Simulation summary

* gaseous Rh(Me-amd)(C2H4)2, name: (N,N'-dimethylacetamidinato)bis(ethylene)rhodium: ωB97M-V//ωB97X-D3(BJ) cation energy change on optimisation from the neutral molecule's geometry -0.48 eV
* gaseous Sr(OH)2, name: dihydroxostrontium: ωB97M-V//ωB97X-D3(BJ) cation energy change on optimisation from the neutral molecule's geometry -0.99 eV, ΔE_relax (anion, neutral geometry → anion geometry) -0.07 eV